Computed values

anti-aligned PtSe₂ bilayer in the AbC AcB registry, under a vertical pressure of 1 GPa, sites lettered from the bottom, anions in capitals; DFT-LDA (remark: not checked against measurements); vertical distance between the nearest atomic planes of adjacent layers 2.557 Å; electrostatic potential offset between vacuum plateaus (top minus bottom) 120.0 mV; interlayer C-mode frequency (rigid-layer approximation) 22.7 cm⁻¹; interlayer breathing mode frequency in the rigid-layer approximation 37.3 cm⁻¹; average electrostatic potential at the top-layer atoms relative to the bottom-layer atoms 104.3 mV
loss of one H atom from adsorbed SiH₂OCH₃ to the surface, forming SiHOCH₃* and H*, on Si-terminated NbSi₂(101̄2); RPBE//rev-vdW-DF2 (remark: the surface itself rearranges); Ea from the adsorbed reactant 0.39 eV
amorphous-phase InGaZnO₄, Ga atom (bonded to 4 O at 1.82 to 1.88 Å) (the lower in coupling of 2 such), defect-free, quenched sample 1; r2SCAN with semicore states (remark: such values missed their lab check; a learned potential made the glass); ⁷¹Ga quadrupolar coupling constant C_Q 10.7 MHz
neutral Be atom interacting with a neutral Sr atom in vacuum, lowest electronic state found, head-on collision, by centre-of-mass energy; scalar-relativistic CCSD(T) (remark: not checked against measurements); distance of closest approach r0 at E = 30 eV 1.100 Å; distance of closest approach r0 at E = 100 eV 0.790 Å; distance of closest approach r0 at E = 300 eV 0.543 Å; distance of closest approach r0 at E = 1000 eV 0.3443 Å; distance of closest approach r0 at E = 3000 eV 0.201 Å
gas-phase reaction ZrF4(NCMe) → ZrF4 + MeCN, NCMe: acetonitrile; a collision-limit estimate on r2SCAN-D4//PBE0-D3(BJ) (remark: not checked against measurements); upper-bound log10 k(p→∞) at 200 °C, with k in s⁻¹ 8.9; upper-bound log10 k(p→∞) at 300 °C, with k in s⁻¹ 10.3; upper-bound log10 k(p→∞) at 400 °C, with k in s⁻¹ 11.2
Ta(CH₃)₃ on Si-terminated TaSi₂(101̄2); optB88-vdW//rev-vdW-DF2 (remark: the same calculation in rev-vdW-DF2 missed its lab check; the surface itself rearranges); formation energy (reference species: Ta(s), CH₄(g), H₂(g)) 1.55 eV
monoclinic ZrO₂(1̄11) hydroxylated to 4.5 bridged OH groups/nm², surface Zr atom (bonded to 6 O, and to N of the adsorbate; 1.2 Å below the adsorbate-free surface's top heavy atom) beside the adsorbed product of the step (O)2Zr(NMe2)2* + H2O → (O)2Zr(NMe2)(OH)* + HNMe2 (earlier: Zr(NMe2)4 binds at O-H and loses NMe2 as HNMe2, then the grafted group loses NMe2 as HNMe2 to another O-H), coverage 0.75 per nm²; HSE06 ΔSCF on r2SCAN+rVV10 geometries (remark: its lab check passed, but had no case like this; its calibration, in a metal, may not carry over; the product may have lower forms; less sure for a transition metal in a compound); binding energy Eb of the zirconium 3d5/2 level with respect to the vacuum level of the surface without adsorbates (calibrated to one measured line) 186.13 eV
wurtzite InN [P63mc], Ga on In's site, neutral, averaged over directions; PBEsol (partly with r2SCAN force constants) + T-matrix and Boltzmann transport (remark: the same calculation in r2SCAN missed its lab check; the host's gap nearly or wholly closes in this functional); defect density threshold for 10% suppression of κph at T = 300 K 1.2e+19 cm^-3; defect density threshold for 50% suppression of κph at T = 300 K 2.6e+20 cm^-3
Ni_6 on clean tetragonal W₂N(001) (β-Mo₂N structure), lowest heaped or upright form; DFT (PBEsol) (remark: the surface is metastable, as it has a lower form); minimum Ni–Ni distance within the cluster 2.24 Å; shortest distance to a surface N atom 1.85 Å; Q_Bader of the cluster -0.65 e; net spin magnetisation of the cluster by Hirshfeld partitioning 1.8 μ_B; E_adh (vs. isolated cluster at its as-adsorbed geometry, positive if bound) 12.83 eV
the reaction Al(N(CH3)2)2(Me-amd)* → Al(N(CH3)2)(Me-amd)* + N(CH3)2* on Al/Ni-terminated NiAl(110), Me-amd: N,N'-dimethylacetamidinate; harmonic transition-state theory on RPBE//rev-vdW-DF2; log10 of the rate constant of the forward reaction in s⁻¹ at 200 °C 13.0; log10 of the rate constant of the forward reaction in s⁻¹ at 300 °C 13.1; log10 of the rate constant of the forward reaction in s⁻¹ at 400 °C 13.1; log10 of the reverse rate constant in s⁻¹ at 300 °C, per site at unit coverages 5.4; log10 γ at 300 °C, γ = reaction probability per gas-surface collision -11.7
one Cu adatom on Cu(111) with substitutional Ru at x = 0.25 in the first atomic layer; transition-state theory on RPBE with PBEsol's prefactor (remark: not checked against measurements; the slab's magnetism may be an artefact; the added element's arrangement is assumed; only a scale, as the barrier is under 3 kT); adatom hop rate per path along the easy diffusion direction at 400 °C 1.4e+11 s⁻¹
Nb₅Ga₄ [P6₃/mcm], r2SCAN structure; r2SCAN+SOC; Fermi velocity averaged over the Fermi surface 3.48 ×10⁵ m/s
reaction NH3* → NH2* + H* on Ru(0001) precovered with 1.9 chd per nm², 1.59 nm² cell, chd: 1,3-cyclohexadiene; optB88-vdW//rev-vdW-DF2 (remark: the same calculation in rev-vdW-DF2 missed its lab check on clean surfaces' barriers; the clean surface's cell may differ in width); transition-state energy relative to that on the clean surface, both referenced to the gas phase 0.09 eV
Ge–Ge bond scission in Ge(GeH₃)(SiH₃)(OH)-GeH₃ (SiGe cluster model) by aqueous F⁻, 3 further explicit waters, etchant at 1 mol/L, direct path with no adduct; ωB97M-V/SMD//B3LYP-D4 (remark: this method missed its lab check; ωB97M-V's barriers for Ge and SiGe are far above those from measured etch rates); Gibbs free energy of activation ΔG‡ at 25 °C for the greatest climb from the reactants or any previously reached minimum 132.2 kJ/mol; log10 of the pseudo-first-order Eyring rate constant per bond in s⁻¹ at 25 °C and 1 mol/L etchant -10.4; log_10 of the per-bond second-order Eyring rate constant (M⁻¹ s⁻¹) at 25 °C in the dilute limit -10.4
gaseous Ge(OH)(dmap), name: (1-dimethylamino-2-propoxo)(hydroxo)germanium; B2GP-PLYP-D3(BJ)//ωB97X-D3(BJ) (remark: not checked against measurements); ionization energy without geometry relaxation 8.21 eV; adiabatic ionization potential 7.51 eV
non-crystalline Ta₂O₅ with 4.7 surface OH groups per square nanometer, reaction [C6H6N]* + MoO2Cl2 → Cl* + [C6H6N]MoO2Cl at a full inhibitor layer of aniline (bound by aniline + OH* → C6H6N* + H2O; 3.9 per nm²), less one molecule per cell,, 1.27 nm² cell, gas at 10 Pa; transition-state theory on HSE06-D3(BJ)//r2SCAN+rVV10 (remark: not checked against measurements; one patch of a glass that a learned potential made; the slab has a lower form; with estimated vibrations); base-10 logarithm of the unimolecular rate constant from the adsorbed state in s⁻¹ at 400 °C 7.1